Calculated properties

- hydroxylated monoclinic ZrO2(-111) slab carrying 2.3 terminal OH groups, 2.3 bridging OH groups and 2.3 H2O molecules per square nanometer, band of the O-H stretch of OH bonded to Zr (3 modes per cell), supercell cross-section 1.3 nm²: r2SCAN+rVV10 (remark: not checked against measurements) infrared intensity (per cell, field normal to the surface) 23 km/mol